1. Al2PAs in R3m, neutral As-on-Al antisite (next to 1 As and 3 P), 28-atom cell: HSE06@PBE calculated occupied-unoccupied gap 0.922 eV
2. SnGeSi$_{10}$ in Cm, No. 8, neutral Si vacancy defect (Vac$_{\mathrm{Si}}$) (site 2 of 10), calculated in a cell of 36 atoms: vdW-DF-cx calculated occupied-unoccupied gap 0.000 eV
3. GaInPAs in R3m, No. 160, Te on the P site (Te$_{\mathrm{P}}$), 1 out of 7: GGA-PBEsol calculated occupied-unoccupied gap 0.000 eV
4. SiGe$_3$N$_4$O$_2$ in P1, No. 1, neutral Ge vacancy defect (Vac$_{\mathrm{Ge}}$) (site 1 of 3), calculated in a cell of 30 atoms: HSE06@PBE calculated occupied-unoccupied gap 1.767 eV, total spin magnetic moment of the cell 4 Bohr magnetons, maximum local spin moment 0.388 Bohr magnetons